First-principles data

ordered Hf₀.₄Zr₀.₂Ti₀.₄N (C2/m), Mo-on-Ti substitution (Mo(Ti)), site fraction 1/6 by PET-MAD-S 1.6 (machine-learned potential) → energy of substitution 3.11 eV
Ta2WTiSi4 (Pmm2), Nb substituting for Ta (next to 6 Si, 2 Ta and 4 W), 1 in 8 by PBE → energy of substitution -0.16 eV
ordered Ga₀.₇₅Al₀.₂₅P (Amm2), Pb-on-Ga substitution (Pb(Ga)) (site 2 of 2), site fraction 1/12 by PBE → energy of substitution 2.23 eV
Mo2SSe2Te (P3m1), Br substituting for Se (site 1 of 2), 1 in 8 by revTPSS (remark: doubtful: it includes the strain energy of another functional's geometry) → energy of substitution 0.96 eV
TaWS₄ (P6̄m2), As-on-S substitution (As(S)) (next to 3 Ta), site fraction 1/16 by PET-MAD-S 1.6 (machine-learned potential) (remark: doubtful: it includes the strain energy of another functional's geometry) → energy of substitution 2.30 eV
TiN, vanadium-on-Ti substitution, site fraction 1/16 by SevenNet-l3i5 (machine-learned potential) → energy of substitution 1.67 eV
ordered Ge₁.₅Si₁.₅N₄ (Imm2), In-on-Ge substitution (In(Ge)) (4-fold site), site fraction 1/6 by r²SCAN → energy of substitution 2.86 eV
γ-InSe (R3m), Sn-on-In substitution (Sn(In)) (site 1 of 2), site fraction 1/14 by PBEsol (remark: doubtful: it includes the strain energy of another functional's geometry) → energy of substitution 1.12 eV
ordered ThNBr₀.₅Cl₀.₅ (P2₁/m), Te-on-Br substitution (Te(Br)), site fraction 1/4 by PBEsol → energy of substitution 2.81 eV
Mg7ZnO8 (Cmmm), N substituting for O (site 3 of 4), 1 in 16 by PBE (remark: doubtful: it includes the strain energy of another functional's geometry) → energy of substitution 5.67 eV
YGa2 (P6/mmm), Cd substituting for Ga, 1 in 16 by vdW-DF-cx (remark: doubtful: it includes the strain energy of another functional's geometry) → energy of substitution 0.82 eV
NaAg₂ (P6/mmm), In-on-Ag substitution (In(Ag)), site fraction 1/18 by PET-OMat-S (machine-learned potential) → energy of substitution -0.29 eV